DFT results

We ran LAK + Landauer transport on C at the Σ13 (431)[-111] symmetric tilt grain boundary in bcc Mo (interstitial, 0.99 solute atoms per nm²) (remark: the same calculation in r2SCAN missed its lab check on pure metals' clean boundaries; may not be converged) and found that its solute-induced increase in specific grain boundary resistance is 0.001 fΩ m², its area-specific resistance is 0.863 fΩ m², its 1 − T̄ (T̄ = mean electron transmission probability) is 49.6 % and its Landauer conductance per unit area is 0.5746 ×10¹⁵ S/m².